Compound  Symmetry  Case  Functional  Remark  E_vac − E_CBM [eV]  observed
β-Sn₃N₄(0001) slab  -  3.4 Å film  rev-vdW-DF2  -  5.14  -
PbBrI  R3m  free-standing 2D crystal, 3 layers  rev-vdW-DF2  doubtful  4.05  -
Sn₂HfS₅Se  Cm  free-standing 2D crystal, 2 layers  r²SCAN+D3(BJ)  doubtful  5.61  -
wurtzite MgO(112̄0) slab  -  9.9 Å film  DFT (PBEsol)  -  2.58  MgO (Fm-3m): electron affinity = 1 eV
ordered ZnS₀.₅Te₀.₅(112̄0) slab  R3m  6.1 Å film  DFT (PBEsol)  -  3.80  -
GaS  R3̄m  free-standing 2D crystal, 3 layers  r²SCAN+rVV10  -  3.81  -
InCuTe₂(110) slab  I4̄2d  6.5 Å film  DFT-LDA  -  4.81  -
SiAs  -  sheet  vdW-DF-cx  -  3.84  -
Ti2N2O  Cmc21  (010) surface, 9.0 Å film  WC  -  2.33  -
WAg₄O₄(001) slab  I4/mmm  7.3 Å film  DFT-LDA  -  5.25  -
Si₅CGe₄(112̄0) slab  R3m  3.8 Å film  DFT (PBEsol)  -  4.52  -
ZnSiAsSb  -  slab model of the (112̄0) surface, about 8 Å thick (on the ordered crystal's own axes), with Bi for the outermost As  HSE06+D3(BJ)  -  4.15  -
BiSbTe₃  R3m  free-standing 2D crystal, 3 layers  PBEsol+D3(BJ)  -  4.50  -
Bi₂Te₂S  R3̄m  free-standing 2D crystal, 2 layers  HSE06@PBE  -  4.37  -
SbAsO₄  -  F_O center (site 3 of 3) in a sheet, 1 in 16  DFT (PBEsol)  -  5.18  -
GaLaSrO₄(100) slab  I4mm  5.8 Å film  LAK  -  1.73  -
TaLaBa₂O₆(010) slab  C2/m  12.1 Å film  DFT (PBE)  -  1.81  -
rh-In₂O₃(0001) slab  -  7.3 Å film  HSE06@PBE  -  4.82  In2O3 (Ia-3): electron affinity = 4.5 eV
CsCNS(100) slab  Pnma  7.9 Å film  HSE06@PBE  -  1.13  -
ZrO₂  -  slab model of the (100) surface, about 9 Å thick  HSE06 hybrid DFT  -  1.72  -
ZnLiN  -  slab model of the (110) surface, about 10 Å thick  DFT (PBE)  -  3.20  -
LuLaO₃(100) slab  Pnma  5.9 Å film  DFT-LDA  -  2.54  -
rhombohedral CrCl3  R-3  sheet, 2 layers  rev-vdW-DF2  -  5.04  -
GaSBr  Pmmn  free-standing 2D crystal, 2 layers  PBE+D3(BJ)  -  4.93  -
rock-salt SrO(110) slab  Fm3̄m  5.4 Å film  r2SCAN meta-GGA  -  1.38  SrO (Fm-3m): electron affinity = 1 eV
HfSSe  P21/m  sheet, 3 layers  rSCAN  -  5.10  -
Bi₂MnSe₂Te₂  -  free-standing 2D crystal  DFT (PBE)  -  4.53  -
TiMnI₆  R3  free-standing 2D crystal, 1 layer  rev-vdW-DF2  -  5.32  -
InGa2As3  Cmc21  (110) surface, 4.0 Å film  DFT (PBE)  -  3.49  -
ordered SnSe₀.₅S₁.₅  -  free-standing 2D crystal  DFT-LDA  -  5.46  -
rutile SnO2  P42/mnm  (100) surface, 9.5 Å film  DFT (PBEsol)  -  6.53  SnO2 (P42/mnm): electron affinity = 4.8 eV
CdSiCS(112̄0) slab  P3m1  6.7 Å film  DFT (PBEsol)  -  3.89  -